HfAgZn2 (Fm-3m); HSE12; density of states within about 0.2 eV of the Fermi energy: 0.383 states/eV per atom; ⟨vF⟩: 6.284 10⁵ m/s; Voigt–Reuss–Hill shear modulus: 41.67 GPa; modulus of elasticity (Hill average): 110.8 GPa; C11: 138.3 GPa; C12: 92.94 GPa
gold indium antimonide (Au6InSb) (Pmm2), uniaxial strain ε = -3% along [100]; r2SCAN (remark: doubtful: the k-mesh, or the interpolation on it, may be too coarse); density of states within about 0.2 eV of the Fermi energy: 0.309 states/eV per atom
PdCuSn6 intermetallic (P-1); SOGGA; density of states within about 0.2 eV of the Fermi energy: 0.410 states/eV per atom
Hf5Cd4Al intermetallic (P4/mmm); HSE06; density of states within about 0.2 eV of the Fermi energy: 0.699 states/eV per atom